Calculated properties

A C atom (bonded to 3 H and O) of intact adsorbed SiMe3(OMe) on 0.5 ML O(3-fold hollow)/Mo(110)-(2×1) (coverage 0.89 × 10¹⁴ cm⁻²) was studied in r²SCAN+rVV10 (remark: at best metastable, as a reacted form is lower), where its shortest bond length C-H equals 1.09 Å, its longest bond length C-H equals 1.10 Å, its bond length C-O equals 1.44 Å and its height above the adsorbate-free surface's top heavy atom equals 1.7 Å.
Al(N(CH3)2)2(iPr-amd) adsorbed on Al-terminated θ-CuAl2(001) (iPr-amd: N,N'-diisopropylacetamidinate) was studied in rev-vdW-DF2, where its zero-point energy change on adsorption equals 0.1 eV, its net Bader charge on the adsorbate equals -0.48 e, its work function change on adsorption (one adsorbate per 1.83 nm²) equals -1.29 eV and its highest harmonic wavenumber of the adsorbate equals 3090 cm-1.
Within DFT-r2SCAN, an In atom (bonded to 6 O; to 5 O without the defect; 3.98 Å from the defect) at interstitial H (charge -1; as H on metal; nearest metals In at 1.9 Å, In at 1.9 Å, In at 2.1 Å, In at 3.0 Å and In at 3.2 Å) in amorphous In-Zn oxide (In:Zn = 5:1) (remark: such values missed their lab check, which had only other elements; a learned potential made the glass; usually not the lowest form at this charge) is found to have a quadrupole coupling C_Q of ¹¹⁵In of 243 MHz and a field-gradient asymmetry η of 0.16.
the Si–Cl cleavage reaction of SiCl(OH)₂-Cl with OH⁻ in water (3 additional explicit water molecules, 1 M etchant, associative pathway, not the lowest path found) was studied in r²SCAN-D4/SMD//B3LYP-D4 (remark: this method missed its lab check), where its Gibbs energy barrier at 25 °C (largest rise from the reactants or any minimum reached first) equals 54.4 kJ/mol.
The band of the torsion of OH bonded to Si (mixed with the rock of CH3 bonded to N; the highest in wavenumber of 3 such; one mode per cell) at the reacting site after the step O-H* + SiMe2(NMe2)2 → O-SiMe(NMe2)2* + CH4 on α-cristobalite SiO2(101) with 4.9 single silanols per nm² (1.6 nm² cell) was studied in r²SCAN+rVV10 (remark: such values missed their lab check in r2SCAN+rVV10; the product may have lower forms), where its harmonic wavenumber equals 1007 cm-1.
Within ωB97X-D3(BJ), gaseous GeH3(OH)⁻ (doublet, anion of: hydroxygermane) (remark: the ion is at best metastable) is found to have a zero-point energy of 0.876 eV, a lowest harmonic wavenumber of 197 cm-1 and a highest harmonic wavenumber of 3842 cm-1.
An O atom (bonded to 1 In, 1 Ga and 1 Zn; 3.85 Å from the defect) at an O vacancy holding two H (charge +2; as one H on metal and a hydroxyl; the missing O was bonded to 1 In and 2 Ga; nearest metals Ga at 1.7 Å, In at 2.2 Å, Ga at 2.5 Å, Zn at 3.0 Å and Ga at 3.5 Å) in low-density a-InGaZnO₄ model with ρ = 5.53 g·cm⁻³ was studied in DFT-r2SCAN (remark: such values missed their lab check; a learned potential made the glass), where its quadrupole coupling C_Q of ¹⁷O equals 5.69 MHz and its field-gradient asymmetry η equals 0.81.
Within r²SCAN+rVV10, the reaction Ru(EtCp)2 → C14H17Ru* + H* (by C-H scission; Ru(EtCp)2 = bis(ethylcyclopentadienyl)ruthenium) at a full inhibitor layer of trimethoxy(propyl)silane (bound by Si(nPr)(OMe)3 → SiC5H13O2* + CH2O* + ½ H2; 2.0 per nm²) on bare W(110) (1.48 nm² cell) (remark: not checked against measurements; the inhibitors move aside, over an unknown barrier) is found to have a transition-state energy (relative to the separated reactants) of 0.38 eV, an activation barrier (from the adsorbed state) of 1.41 eV, a shift of the transition-state energy by the inhibitor (inhibited less uninhibited surface, each at its best site) of 4.40 eV and a reaction energy (from the separated reactants to the adsorbed products) of -0.76 eV.
Within RPBE//r²SCAN+rVV10, the reaction Sn (adatom) + Si (top layer) → Sn (top layer) + Si (adatom) (an adatom's exchange into the top layer) on 2×1 reconstruction of the clean Si(001) surface (periodic surface cell, 2.36 nm²) (remark: not checked against measurements; a bare dimer is flat rather than buckled in some state; a structure isn't fully relaxed; its electronic state is in doubt) is found to have an activation barrier of 1.21 eV, a reverse barrier of 0.96 eV and an overall barrier (largest rise from any state to a later one) of 1.21 eV.
Tiᵢ in monoclinic hafnia (total magnetic moment 0 μB for q = 0 and 1 μB for q = -1) was studied in DD-r²SCAN (remark: the spin is unsure; a lower electronic state was found; the host also self-traps holes; such values missed their lab check), where its emission width at 0 K (hole capture at charge -1) equals 0.41 eV.
an isolated system of one neutral iodine atom and one neutral hafnium atom (spin-polarized (unrestricted), lowest state found) was studied in scalar-relativistic MP2 (remark: unlike r2SCAN's), where its net number of unpaired spins (1.6 Å apart) equals 1.
Within a mean-field microkinetic model on r²SCAN+rVV10//rev-vdW-DF2 (worse than guessing on published processes), thermal ALD of Ru on Ru(0001) using RuO₄ and CO (doses: 10 Pa for 2 s then 100 Pa for 10 s, with 5 s purges) (remark: this model missed its lab check) is found to have a highest temperature of the ALD window (scanned from 50 to 400 °C) of 400 °C.
orthorhombic Pca2₁ ZrO₂ ((101)-oriented film, -1% biaxial strain) was studied in r²SCAN+rVV10 (remark: not checked against measurements), where its lattice constant a equals 5.269 Å, its lattice constant b equals 5.010 Å and its lattice constant c equals 5.079 Å.
the short-circuited NiSi₂(111)/wz-Al₀.₆₇Sc₀.₃₃N(0001)/NiSi₂(111) heterostructure with each electrode terminated by its Si plane (8 cation planes thick, ordered alloy with zigzag chains of the rarer cation, fluorite-type NiSi2 strained to fit the film, abrupt single-domain model, at the interface that the polarization points away from) was studied in r²SCAN+rVV10 (remark: not checked against measurements), where its areal density of contacts from the film's N to the electrode's Si equals 8.4 per nm², its shortest length of contacts from the film's N to the electrode's Si equals 1.79 Å, its mean length of contacts from the film's N to the electrode's Si equals 1.83 Å, its areal density of contacts from the film's Al to the electrode's Si equals 1.2 per nm², its shortest length of contacts from the film's Al to the electrode's Si equals 2.72 Å and its mean length of contacts from the film's Al to the electrode's Si equals 2.72 Å.
wurtzite AlN with 33.3% Y on the cation sublattice (unstressed, one Al₃₂Y₁₆N₄₈ SQS, uniform polarity inversion across the flat-layer hexagonal state) was studied in HSE06 on r²SCAN+rVV10 geometries (remark: not checked against measurements), where its switching barrier equals 200.0 meV per formula unit.
Within DD-PBE0 on HSE06 geometries, Wᵢ in alpha-aluminum oxide (space group R-3c, rhombohedral) (charge +1, spin 1/2, about Ci symmetry, nucleus: Al with 6 O at 1.83 to 1.98 Å, 3.68 Å from the atom with the most spin, mean of 2 alike) is found to have a net spin on the atom (in its Voronoi cell) of 0.002 electrons.
Within HSE06 on r²SCAN geometries, an O atom (bonded to 1 Ga and 2 Zn at 1.83 to 1.94 Å) in amorphous In-Ga-Zn oxide (In:Ga:Zn = 1:4:1) (defect-free, quenched sample 1) (remark: such values missed their lab check; a learned potential made the glass) is found to have a quadrupole coupling C_Q of ¹⁷O of 5.71 MHz.
Within r²SCAN on HSE06 geometries, the (Fᵢ + V(Ge)) complex in diamond-cubic germanium (space group Fd-3m, cubic) (at the measured lattice, charge -2, spin 1/2, about C1 symmetry, nucleus: Ge with 4 Ge at 2.45 to 2.49 Å, 7.57 Å from the atom with the most spin) (remark: probably depends on the cell's size; sensitive to the k-mesh) is found to have a net spin on the atom (in its Voronoi cell) of 0.033 electrons.
gaseous MoO2(OH)2⁺ (doublet, cation of: dihydroxodioxomolybdenum) was studied in ωB97X-D3(BJ), where its highest Hirshfeld spin population on one lone O on the central Mo equals 0.90 and its Hirshfeld spin population on each hydroxo ligand equals -0.01.
Within r²SCAN ΔSCF on r²SCAN+rVV10 geometries, a C atom (in C2H5O3Zn; bonded to 2 H, O and C) of the adsorbed product of the step O-ZnEt* + O3 → O-Zn(CH2CH2-OOOH)* (earlier: ZnEt2 binds at O-H and loses Et as C2H6) on hydroxylated wurtzite ZnO(0001), with 5.6 bridging OH per nm² (coverage 0.92 per nm²) (remark: not checked against measurements; the slab has an unscreened polarization field; the product may have lower forms) is found to have a core-level C 1s binding-energy shift (relative to C bonded to 3 H and C in gaseous ZnEt2) of -0.61 eV, an initial-state part of the C 1s shift (relative to C bonded to 3 H and C in gaseous ZnEt2) of 0.69 eV and a final-state (screening) part of the C 1s shift (relative to C bonded to 3 H and C in gaseous ZnEt2) of -1.30 eV.
Within PBEsol on r²SCAN+rVV10 geometries, Ca_Ga at the 180° (21-30) domain wall in wurtzite GaN (array of kinks spaced 2.5 cells apart on an IDB*, wall moves as the kinks move, defect of charge -1, wall area 87 Å²/defect) (remark: not checked against measurements) is found to have a barrier for the same area of wall without the defect of 1.095 eV.
Within optB88-vdW//r²SCAN+rVV10, the reaction C4H12NSi* + H2O → C4H13NOSi + H* at a full inhibitor layer of bis(dimethylamino)dimethylsilane (bound by SiMe2(NMe2)2 + H* → SiC4H12N* + C2H7N; 3.1 per nm²) on amorphous Ta₂O₅ with 4.7 OH per 100 Å² of surface (simulation cell cross-section 1.27 nm²) (remark: r2SCAN+rVV10 missed its lab check on layers' densities and losses; one patch of a glass that a learned potential made; the slab has a lower form) is found to have a reaction energy (from the separated reactants to the adsorbed products) of -0.42 eV, a reaction energy (from the separated reactants to the separated products) of 0.84 eV and a desorption energy of the gaseous product of 1.26 eV.
Within scalar-relativistic LDA, an isolated pair of neutral Na and Re atoms (lowest electronic state found, head-on collision, by centre-of-mass energy) (remark: not checked against measurements) is found to have a distance of closest approach (at 300 eV) of 0.743 Å, a distance of closest approach (at 1000 eV) of 0.529 Å and a distance of closest approach (at 3000 eV) of 0.3638 Å.
Within PBE0-D3(BJ)//ωB97X-D3(BJ), the reaction GeBrI₂(g) → GeI₂(g) + Br(g) (remark: not checked against measurements) is found to have a bond dissociation energy at 0 K of 1.78 eV.
*Ir(CH₂CHCH₂)₂ → *Ir(CH₂CHCH₂)(CH₂CHCH) + *H on the Al/Ir-terminated IrAl(110) facet was studied in harmonic transition-state theory on RPBE//rev-vdW-DF2, where its log10 of the backward rate constant in s⁻¹ (300 °C, per site at unit coverages) equals 3.0.
an isolated system of one neutral copper atom and one neutral lanthanum atom (lowest electronic state found, classical scattering, repulsive part of the potential, vs. center-of-mass energy) was studied in scalar-relativistic CCSD(T) (remark: not checked against measurements; less sure, as one determinant describes the pair poorly), where its momentum-transfer cross section (at 100 eV) equals 4.29 Å², its momentum-transfer cross section (at 300 eV) equals 2.77 Å², its momentum-transfer cross section (at 1000 eV) equals 1.59 Å² and its momentum-transfer cross section (at 3000 eV) equals 0.847 Å².
Within HSE06-D3(BJ)//r²SCAN+rVV10, the reaction Li* + F* + HCOOH(g) → Li(HCOO)* + HF(g) at a top Li atom (originally bonded to 5 F) on LiF(100) (1.18 nm^2 surface supercell) (remark: not checked against measurements) is found to have a reaction energy of the ligand's uptake of 0.49 eV.
Within r²SCAN ΔSCF on r²SCAN+rVV10 geometries, a C atom (in C5MoO5; bonded to O, and to O and Ir of the surface) of reacted Mo(CO)6 (split into C5MoO5 (on Ir and O) and CO (on Ir)) on (2×2)-O_fcc/Ir(111) at θ_O = 0.25 (coverage 0.98 × 10¹⁴ cm⁻²) (remark: not checked against measurements; other products may be lower) is found to have a core-level C 1s binding-energy shift (relative to C bonded to O and Mo in gaseous hexacarbonylmolybdenum, after adding the adsorbate-free surface's work function) of -0.97 eV, an initial-state part of the C 1s shift (relative to C bonded to O and Mo in gaseous hexacarbonylmolybdenum, after adding the adsorbate-free surface's work function) of 1.51 eV and a final-state (screening) part of the C 1s shift (relative to C bonded to O and Mo in gaseous hexacarbonylmolybdenum, after adding the adsorbate-free surface's work function) of -2.48 eV.
(0001)-oriented wurtzite-type GaN between Re(0001) electrodes at zero bias (8 cation planes thick, hcp Re strained to fit the film, abrupt single-domain model) was studied in PBEsol with a finer k-mesh on r²SCAN+rVV10 geometries (remark: the same calculation in r2SCAN+rVV10 missed its lab check; a band edge may be pinned at the Fermi level; includes any change in the interface's bonding), where its change in the electron barrier on polarization switching (pointing away from the electrode minus toward it) equals -0.83 eV.
Within B3LYP-D4/C-PCM, the first transition state in the aqueous cleavage of the Si-N bond of Si(NHSiH3)3-NH2 (a cluster model of silicon nitride) by water (helped by H2SO4) (3 further explicit waters, etchant at 1 mol/L, its parts already together, associative path; at this point: Si-O forms) is found to have a Si-N distance (bond to the leaving group) of 1.910 Å, a magnitude of the imaginary frequency of 68 cm-1, a Si-O distance (forming bond) of 2.369 Å and an angle between the forming bond and the bond to the leaving group of 176 degrees.
Within rev-vdW-DF2, PH₃ adsorbed on the Co/Si-terminated CoSi(100) surface is found to have a zero-point energy change on adsorption of 0.1 eV, a net Bader charge on the adsorbate of 0.12 e, a work function change on adsorption (one adsorbate per 1.17 nm²) of -0.42 eV and a highest harmonic wavenumber of the adsorbate of 2316 cm-1.
The ligand transfer F* + SiHCl(CH3)2 → H* + SiFCl(CH3)2, which hands H to a top In atom (originally bonded to 3 O and 3 F) on In₂O₃(111) (bixbyite, Ia-3, fluorinated surface, 3.4 F/nm²) (1.78 nm^2 surface supercell) was studied in transition-state theory on ωB97M-V//r²SCAN+rVV10 (remark: r2SCAN+rVV10 missed its lab check on barriers), where its log10 of the rate of crossing the barrier in s⁻¹ (from the gas at 1 Torr, per free site, 150 °C) equals -5.6, its log10 of the rate of crossing the barrier in s⁻¹ (from the gas at 1 Torr, per free site, 250 °C) equals -4.4, its log10 of the rate of crossing the barrier in s⁻¹ (from the gas at 1 Torr, per free site, 350 °C) equals -3.6, its log10 of the rate constant of crossing the barrier in s⁻¹ (from the adsorbed state, 150 °C) equals 1.0, its log10 of the rate constant of crossing the barrier in s⁻¹ (from the adsorbed state, 250 °C) equals 3.2 and its log10 of the rate constant of crossing the barrier in s⁻¹ (from the adsorbed state, 350 °C) equals 4.6.